## ScSe (space group Cmcm)
PBEsol results
density of states within about 0.4 eV of the Fermi level: 0.476 states/eV per atom

## In₂Al₆AsSb₇ (space group P3m1), substitutional Ge impurity at the In site (next to 3 As and 1 Sb), site fraction 1/6
r²SCAN+rVV10 results
substitution energy: 1.52 eV

## LaY₅Bi₆ (space group C2/m)
r²SCAN+SOC results
density of states within about 0.4 eV of the Fermi level: 0.163 states/eV per atom

## Co₃Ni₂Cu₂ (space group R3m), substitutional Ir impurity at the Co site (next to 9 Co and 3 Ni), dopant: Ir, 16.7%
EV93 results
density of states within about 0.4 eV of the Fermi level: 1.011 states/eV per atom
spin polarisation near the Fermi level: -58.65 %
net spin moment of the cell: 11.48 μB
largest spin moment on one atom: 1.765 μB